DFT results

compound & symmetry & system & method & remark & result \\
\hline
Ta3TiVN5 & P3m1, trigonal & - & MACE-MPA-0 (machine-learned potential) & - & bulk modulus 303 GPa \\
Na2HgSiS3Te & Cm & on the lattice of Ag2HgSiS3Te & r2SCAN & - & calculated band gap 1.20 eV \\
θ-manganese mononitride & - & (001) in-plane biaxial strain of +2.4%, no out-of-plane cell relaxation & HSE06 & - & calculated band gap 0.00 eV \\
Al3BN2P2 & P-4m2 & +1.6% biaxial strain in the (001) plane & PBEsol & - & lowest optical phonon at the zone centre (negative if imaginary) 167.4 cm⁻¹ \\
TiSn2Te6 & P-31m & - & r2SCAN+D3(BJ) & - & volume 30.7 Å³/atom \\
Nb4GaSiN2 & P-6m2 & - & PBEsol & - & density of states within about 0.2 eV of the Fermi level 0.436 states/eV per atom; shear modulus (Hill average) 93.33 GPa; Young's modulus (Hill average) 243.3 GPa; elastic constant C11 286.1 GPa; elastic constant C12 141.7 GPa; elastic constant C13 177.3 GPa \\
NiAs-type scandium monotelluride & - & +2% biaxial strain parallel to (11-20) & TPSS & - & calculated band gap 0.00 eV \\
CdAs2 (cadmium diarsenide) & I4122, tetragonal & -1.6% uniaxial deformation along [110] & HSE06 & - & calculated smallest direct gap 1.460 eV \\
GdCoSi3 & Fmm2, orthorhombic & - & HISS & - & calculated band gap 0.00 eV \\
Cr7Ir & I4/mmm, tetragonal & - & PBEsol & doubtful & density of states within about 0.2 eV of the Fermi level 1.050 states/eV per atom; spin polarisation near the Fermi level 24.02 %; shear modulus (Hill average) 124.2 GPa; Young's modulus (Hill average) 319.6 GPa; elastic constant C11 414.7 GPa; elastic constant C12 191.8 GPa \\
PdInSn & Ima2, orthorhombic & - & r2SCAN & - & density 9.166 g/cm³; mean distance to the nearest neighbour 2.847 Å; lattice constant a 5.697 Å; lattice constant b 6.586 Å; lattice constant c 6.566 Å; mean distance from the Pd site to its 10 nearest neighbours 2.851 Å \\
LiMg2AlO4 & I-42m, tetragonal & - & PBEsol & - & static permittivity 6.3 \\